First-principles data

With r²SCAN on HSE06 geometries, we obtain for Mg on Hf's site next to Ta on Hf's site in monoclinic HfO2 (P21/c) (charge 0, spin 1/2, about C1 symmetry, nucleus: Hf with 7 O at 2.03 to 2.21 Å, 2.17 Å from the atom with the most spin) (remark: this charge is never the stable one) a N↑ − N↓ in the atom's Voronoi cell of -0.013 electrons.
With PBEsol on HSE06 geometries, we obtain for Cl on C's site next to P on Si's site in 4H-SiC (P63mc) (4H polytype, charge +1, spin 1/2, on the hexagonal site of C and the hexagonal site of Si, about Cs symmetry, nucleus: Si with 3 C at 1.83 Å and 1 Cl at 2.46 Å, with the most spin) a N↑ − N↓ in the atom's Voronoi cell of 0.238 electrons.